Computed values

Crystal  Symmetry  System  Functional  Mean atomic volume [Å³ per atom]
Mn2NiP2O8  P21/c  -  PBE+U  12.2
ordered Si0.25Ge0.75C  P-43m, #215  uniaxial strain ε = +2% along [001]  DFT-PBEsol  11.6
KLiTa2O6  Pmm2, #25  uniaxial strain ε = -1.6% along [010]  MACE-MPA-0 (machine-learned potential)  12.9
Li4ZnCd3As4  P-43m, #215  at 4 GPa  WC  18.2
CuPtSb  F-43m  -  DFT-r2SCAN  18.9
NbWMo2S8  Pmm2, #25  uniaxial strain ε = +1.6% along [100]  GFN1-xTB (tight binding)  17.3
InBN2  P3m1, #156  -  DFT-PBEsol  10.3
ordered Sn0.75Ge0.25O2  C2/m, #12  +1% equibiaxial strain in (001)  DFT-PBEsol  11.6